{"compound": "LiAgGa2S4", "space_group": "I-42m", "method": "BEEF-vdW", "theoretical E_g (direct) [eV]": 1.469}
{"compound": "Mg3S2Se4Zn3", "space_group": "Cm", "system": "-1% uniaxial strain along [010]", "method": "revPBE0", "theoretical E_g (direct) [eV]": 3.748}
{"compound": "Ca2Ga2Se5", "space_group": "P-3m1", "method": "HSE06+D3", "theoretical E_g (direct) [eV]": 0.887}
{"compound": "BaCaC4N4S4", "space_group": "C2", "method": "AK13", "theoretical E_g (direct) [eV]": 4.559}
{"compound": "FInO3Pb2", "space_group": "P4/nmm", "method": "HISS", "theoretical E_g (direct) [eV]": 3.624}
{"compound": "S3SnSr", "space_group": "R-3c", "system": "on the lattice of BaSnS3", "method": "DFT-HSE06", "theoretical E_g (direct) [eV]": 0.884}
{"compound": "ordered In0.25Ga0.75P", "space_group": "P-43m", "system": "on the lattice of InGa3As4", "method": "evGW@r²SCAN", "theoretical E_g (direct) [eV]": 1.440}
{"compound": "ordered Rb0.5Li0.5Cl", "space_group": "P4/nmm", "system": "+2.4% uniaxial strain along [001], other dimensions held", "method": "DFT-PBEsol", "theoretical E_g (direct) [eV]": 5.025}